crystal  case  theory  remark  solution energy (taking up NH3 and giving off H2O) [eV per N]  change on doping in the vacuum-level step (face near the dopants minus far face) [eV]
P-3m1 hexagonal La₂O₃ (0001) film, free-standing, 6 cation layers  indexed on a 3.9 × 3.9 × 6.1 Å cell, 2×2 cell, bare, doped with 2 N for O and 1 O vacancy per 53 Å² cell, dopants in the outermost cation layer  r2SCAN+rVV10  not checked against measurements  3.726  -0.27